{"compound": "monoclinic Al7BN8", "space_group": "Cm, No. 8", "system": "boron-site tantalum (Ta_B), chemically ordered alloy", "method": "HSE06", "remark": "spin-orbit coupling matters here, and is left out; less sure for a partly filled d or f shell; the host's gap may be too narrow", "E(+2/+1) - E_VBM [eV]": 2.99, "E_CBM - E(+2/+1) [eV]": 2.07, "E(+1/0) - E_VBM [eV]": 3.62, "E_CBM - E(+1/0) [eV]": 1.44}
{"compound": "gaseous SbFBr⁻", "system": "singlet, anion of: bromofluoroantimony", "method": "PBE0-D3(BJ)//ωB97X-D3(BJ)", "remark": "a ground state's spin is unsure", "ΔE_elec(triplet − singlet) [eV]": -0.03}
{"compound": "the second transition state in the aqueous cleavage of the Si-H bond of SiH(SiH3)2-H (a cluster model of silicon) by HF2⁻", "system": "2 further explicit waters, etchant at 1 mol/L, associative path; at this point: Si-H breaks and H transfer", "method": "B3LYP-D4/C-PCM", "length of the Si–H bond to the leaving group [Å]": 1.873, "absolute value of the imaginary frequency [cm⁻¹]": 372}
{"compound": "bare Ru(0001)", "system": "C atom (in C9H10O3Ru; bonded to O and Ru, and to 3 Ru of the surface) of reacted tricarbonyl(2,3-dimethylbutadiene)ruthenium (split into C8H10O2Ru (on Ru) and CO (on Ru)), coverage 0.99 per nm²", "method": "PBEsol ΔSCF on r²SCAN+rVV10 geometries", "remark": "its lab check passed, but had no case like this; other products may be lower", "C 1s core-level binding energy (CLBE, Fermi-level reference, aligned to one measured peak) [eV]": 285.34}
{"compound": "hexagonal Co", "space_group": "P63/mmc, No. 194", "system": "interstitial hydrogen atom (H_i), FM, lowest-energy site, H coordinated by 6 Co", "method": "RPBE", "H vibrational energy ħω (lowest of three modes, frozen host lattice) [meV]": 106, "H LVM energy (middle of 3 modes, fixed host) [meV]": 113, "ħω_max of the three H modes (fixed host) [meV]": 113}
{"compound": "amorphous SiO2 with 4.1 OH/nm²", "system": "reaction O-H* + RuO4 → O-RuO3(OH)*, 1.45 nm² surface unit cell", "method": "optB88-vdW//r²SCAN+rVV10", "remark": "r2SCAN+rVV10 missed its lab check on barriers; one patch of a glass that a learned potential made; the slab has a lower form", "activation barrier relative to the adsorbed state [eV]": 1.24, "ETS relative to the separated reactants [eV]": 0.53}
{"compound": "Σ5 (430)/(100)[001] asymmetric tilt grain boundary in fluorite CoSi2", "method": "LDA + Landauer transport", "remark": "the same calculation in r2SCAN missed its lab check on pure metals' clean boundaries; its magnetic state is unsure", "specific resistance [fΩ m²]": 2.48, "mean electron reflectance [%]": 66.7, "areal Landauer conductance [×10¹⁵ S/m²]": 0.2691}
{"compound": "electron-attachment-induced fragmentation of vapor-phase ReH2 into ReH⁻ and neutral H", "method": "CCSD(T)//ωB97X-D3(BJ)", "remark": "not checked against measurements; a ground state's spin is unsure", "0 K thermochemical limit for the reaction [eV]": 1.76}
{"compound": "TaF4 adsorbed on the N-terminated (10-11) surface of ε-TaN", "method": "rev-vdW-DF2", "ΔZPE_ads [eV]": 0.04, "Bader charge on the adsorbate (net) [e]": -0.80, "Δφ on adsorption at 1.12 nm² per adsorbate [eV]": 0.29, "upper end of the adsorbate's harmonic vibrational spectrum [cm⁻¹]": 625}
{"compound": "amorphous oxide of In and Zn in the atomic ratio 1:1", "system": "O atom (neighbours Zn at 1.94 Å (which has 4 O), Zn at 1.97 Å (4 O), In at 2.13 Å (6 O); 2.43 Å from the defect) at an O vacancy (charge +2; the missing O was bonded to 4 In; nearest metals In at 2.1 Å, In at 2.3 Å, In at 2.3 Å, In at 2.6 Å and Zn at 3.0 Å)", "method": "r²SCAN with half a core hole", "remark": "such values missed their lab check; a learned potential made the glass", "O K-edge XAS onset shift vs. the same atom in the defect-free structure [eV]": -0.67, "O K-edge absorption centroid shift relative to the same atom without the defect [eV]": -0.20}
{"compound": "amorphous Al2O3 with 7.2 OH/nm²", "system": "reaction C6H13S* + H* → HexSH at a full inhibitor layer of hexanethiol (bound by HexSH + OH* → C6H13S* + H2O; 4.5 per nm²), 1.11 nm² surface unit cell", "method": "transition-state theory on r²SCAN+rVV10", "remark": "this method missed its lab check on layers' densities and losses; one patch of a glass that a learned potential made; the slab has a lower form", "log₁₀ of the net reaction rate per surface site (s⁻¹) at 150 °C, side reactions ignored": 0.8, "log₁₀ of the net reaction rate per surface site (s⁻¹) at 250 °C, side reactions ignored": 4.0, "log₁₀ of the net reaction rate per surface site (s⁻¹) at 350 °C, side reactions ignored": 5.6, "log₁₀ of the net reaction rate per surface site (s⁻¹) at 450 °C, side reactions ignored": 6.7}
{"compound": "zinc-blende InP", "space_group": "F-43m", "system": "Ag on In's site, charge -2", "method": "r2SCAN", "Ag off-centering distance d_off [Å]": 0.00}
{"compound": "gas-phase reaction [Cu(Me-amd)]2 → 2 Cu(Me-amd)", "system": "Me-amd: N,N'-dimethylacetamidinato", "method": "PBE0-D3(BJ)", "remark": "not checked against measurements", "reaction enthalpy for dissociation at 298 K [kJ/mol]": 413.0, "reaction entropy ΔSr (298 K, 1 bar) [J/(mol K)]": 234}
{"compound": "O interstitial in amorphous Ga-Zn-O (Ga:Zn = 2:1)", "system": "site with a peroxide local minimum at q = 0, O–cation distances 1.85 Å (Ga) and 1.97 Å (Ga) at one end, 2.03 Å (Zn) and 2.13 Å (Ga) at the other, EF = E_VBM + Eg, w.r.t. ½O2", "method": "r2SCAN", "remark": "a learned potential made the glass; not checked against measurements, and a related check on crystals missed; a single hole may be bound too weakly; one site in one model", "energy required to form the defect in charge state -1 [eV]": 0.00}
{"compound": "alpha-GaN", "system": "gallium-site tantalum (Ta_Ga), q = +2, without phonon-carrier scattering, orientational average", "method": "PBEsol (partly with r²SCAN force constants) + T-matrix and Boltzmann transport", "remark": "the same calculation in r2SCAN missed its lab check on dopants that give free carriers; the defect's scattering is probably a little low; from a small supercell, whose images affect the defect strongly", "number density of defects degrading the 300 K lattice thermal conductivity by 10% [cm⁻³]": 4.9e+18, "number density of defects degrading the 300 K lattice thermal conductivity by 50% [cm⁻³]": 6.6e+19}
{"compound": "zircon-type HfSiO4", "system": "oxygen monovacancy (V_O), total magnetization (μB): 1 for q = +1, 0 for q = 0", "method": "HSE06", "remark": "one charge is never the lowest (negative U)", "mass-weighted displacement ΔQ between charge states +1 and 0 [amu^½ Å]": 3.27, "largest atomic displacement between the +1 and 0 charge states [Å]": 0.25}
{"compound": "isolated neutral Mg–Pb atom pair", "system": "lowest state found, referenced to the free atoms", "method": "scalar-relativistic LDA", "remark": "not checked against measurements; lacks spin-orbit coupling, which matters here", "pair interaction energy at an interatomic distance of 1 Å [eV]": 127.4, "pair interaction energy at an interatomic distance of 1.1 Å [eV]": 82.35, "pair interaction energy at an interatomic distance of 1.2 Å [eV]": 54.28, "pair interaction energy at an interatomic distance of 1.3 Å [eV]": 36.32, "pair interaction energy at an interatomic distance of 1.4 Å [eV]": 24.63, "pair interaction energy at an interatomic distance of 1.5 Å [eV]": 16.79}
{"compound": "TiO2 in the rutile structure with Al on 1 of the Ti sites and H on 1 of the interstitial sites in 8 formula units", "system": "most stable candidate in the search, (110) layer of P1 symmetry locked in plane to the MoO2 lattice", "method": "r²SCAN+rVV10", "remark": "not checked against measurements", "oxygen character of the valence-band-edge states": 0.94, "titanium character of the valence-band-edge states": 0.06, "titanium character of the conduction-band-edge states": 0.91, "oxygen character of the conduction-band-edge states": 0.08}
{"compound": "zinc-blende Ge0.5Si0.5", "space_group": "F-43m, No. 216", "system": "germanium-site bromine (Br_Ge)", "method": "r2SCAN", "net atomic charge of Br from Bader analysis, defect charge state +2 [e]": -0.53, "net atomic charge of Br from Bader analysis, defect charge state +1 [e]": -0.50, "net atomic charge of Br from Bader analysis, defect charge state 0 [e]": -0.53}
{"compound": "self-trapped holes (a peroxide at charge +2) in amorphous In-Ga-Zn oxide (In:Ga:Zn = 2:3:1)", "system": "on atoms within a few Å of an O site at the top of the valence band, originally bonded to Ga at 1.89 Å, Zn at 2.12 Å, In at 2.24 Å, In at 2.33 Å", "method": "HSE06", "remark": "a learned potential made the glass; not checked against measurements, and a related check on crystals missed; one site in one model", "E_CBM - E(+2/0) [eV]": 2.04, "E(+2/0) - E_VBM [eV]": 0.69}
{"compound": "tetragonal P4mm BaTiO3(001) slab between two TiN(001) contacts held at the same potential", "system": "17 cation planes thick, ending in BaO, rock-salt TiN strained to fit the film, abrupt single-domain model, at the interface that the polarization points away from", "method": "r²SCAN+rVV10", "remark": "not checked against measurements; the electrode is strained by up to 6.1%", "areal density of contacts between oxygen in the film and titanium in the electrode [per nm²]": 6.4, "d_min(O_film–Ti_electrode) [Å]": 1.81, "average length of interfacial contacts between O atoms of the film and Ti atoms of the electrode [Å]": 1.81, "areal density of contacts between barium in the film and titanium in the electrode [per nm²]": 31.8, "d_min(Ba_film–Ti_electrode) [Å]": 3.27, "average length of interfacial contacts between Ba atoms of the film and Ti atoms of the electrode [Å]": 3.62}
{"compound": "gaseous GaPhCl2⁺", "system": "doublet, cation of: dichloro(phenyl)gallium", "method": "ωB97X-D3(BJ)", "zero-point energy [eV]": 2.468}
{"compound": "vacuum-separated HfO2 (011) slab containing 5 cation layers and constructed from the monoclinic structure (space group P21/c)", "system": "uncovered surfaces", "method": "r²SCAN+rVV10", "remark": "not checked against measurements", "mid-film cation–anion polar displacement (in-plane magnitude) [Å]": 0.027, "magnitude of the out-of-plane cation–anion polar displacement at the film center [Å]": 0.014}
{"compound": "monolayer PtS2 on monolayer HfS2 in antiparallel AbC AcB stacking", "system": "anion positions in capital letters, lowest plane first, strained to remove the lattice mismatch", "method": "optB86b-vdW", "remark": "not checked against measurements", "energy of the valence band top measured from the vacuum level above [eV]": -6.358, "CBM vs. vacuum (top surface) [eV]": -5.413}
{"compound": "hexagonal Pd2Si", "space_group": "P-62m, No. 189", "system": "interstitial hydrogen atom (H_i), P_H2 = 1 bar, solid solution only, compounds not considered", "method": "r²SCAN+rVV10 on rescaled r²SCAN geometries", "remark": "not checked against measurements", "log10 of the hydrogen solubility (atoms per host atom) at 100 °C": -12.0, "log10 of the hydrogen solubility (atoms per host atom) at 400 °C": -7.9, "log10 of the hydrogen solubility (atoms per host atom) at 800 °C": -5.9}
{"compound": "clean Cu(111)", "system": "reaction [C2H3O2]* + Ru(dmbd)(CO)3 → [C2H3O2]Ru(dmbd)(CO)2* + CO (Ru(dmbd)(CO)3 = tricarbonyl(2,3-dimethylbutadiene)ruthenium) at a full inhibitor layer of acetic acid (bound by AcOH → C2H3O2* + ½ H2; 6.7 per nm²), less one molecule per cell,, 1.48 nm² surface unit cell", "method": "optB88-vdW//r²SCAN+rVV10", "remark": "not checked against measurements; an unconfirmed saddle", "ETS relative to the separated reactants [eV]": 1.20, "activation barrier relative to the adsorbed state [eV]": 1.98}
{"compound": "the reaction CNH2* → NH2* + C* on Al-terminated γ-TiAl(110)", "method": "harmonic transition-state theory on r²SCAN+rVV10//rev-vdW-DF2", "remark": "the same calculation in rev-vdW-DF2 missed its lab check on barriers; the slab's lower magnetic state isn't used", "log10 of the rate constant of the forward reaction in s⁻¹ at 200 °C": 6.1, "log10 of the rate constant of the forward reaction in s⁻¹ at 300 °C": 7.4, "log10 of the rate constant of the forward reaction in s⁻¹ at 400 °C": 8.3, "log10(k_rev/s⁻¹) at 300 °C, per site at unit coverages": 0.0}
{"compound": "P6₃mc phase of GaN with 1.39% of its gallium atoms replaced by tin (6.1×10²⁰ cm⁻³)", "system": "periodically repeated neutral dopants, lattice constants fixed at the undoped r2SCAN values, no SOC", "method": "TASK on r²SCAN geometries", "remark": "the same calculation in HSE06 missed its lab check", "theoretical doping-induced band gap change between the host-like band edges [eV]": -0.099}
{"compound": "anatase (TiO2)", "system": "aluminum–fluorine defect pair (Al_Ti–F_O), charge 0, atom: Al with 5 O at 1.85 to 1.90 Å and 1 F at 1.91 Å, part of the defect", "method": "r²SCAN ΔSCF", "remark": "such values missed their lab check, which had only other elements", "Al 2p core-level binding energy shift relative to substitutional Al on the Ti site in charge state -1 [eV]": 0.24, "initial-state term of ΔEB(Al 2p) (reference: Al on the Ti site, defect charge -1) [eV]": 0.17, "final-state contribution to the Al 2p core-level shift relative to Al on the Ti site in charge state -1 [eV]": 0.07}
{"compound": "gaseous InMeF", "system": "name: fluoro(methyl)indium", "method": "CCSD(T)//ωB97X-D3(BJ)", "remark": "not checked against measurements", "vertical ionisation energy (VIE) [eV]": 8.17, "adiabatic ionisation energy [eV]": 7.20, "vertical electron affinity EA_v [eV]": 1.64, "EA_adiab [eV]": 1.96, "vertical electron detachment energy of the anion [eV]": 2.13}
{"compound": "elementary step MoCl3* + * → MoCl2* + Cl* on Mo3Si(110) with Si termination", "method": "r²SCAN+rVV10//rev-vdW-DF2", "remark": "this method puts whole depositions too far uphill", "reaction energy with each species adsorbed separately [eV]": -0.02}
{"compound": "CsCl-type IrAl(110) capped with a thin melt-quenched SiC layer", "system": "layer with 43 atoms nm⁻², mean of 2 structures, cell cross-section 101 Å²", "method": "r2SCAN", "remark": "not checked against measurements; a learned potential made the layer; a wider cell would probably scatter more", "k∥-conserving fraction of electron reflection": 0.86, "electron band-switching probability on reflection": 0.08}